Simulation summary

When Cl-covered NiSi2(111) surface with Si termination (atomic Cl adlayer) (A = 1.15 nm²) is calculated with optB88-vdW//rev-vdW-DF2 (remark: not checked against measurements; the surface itself rearranges; may be far too high, as forms that rebuild the surface were set aside), the mean formation energy per adsorbate (12.2 per nm², against Cl2(g)) is -1.52 eV and the mean formation energy per adsorbate (13.0 per nm², against Cl2(g)) is -1.36 eV.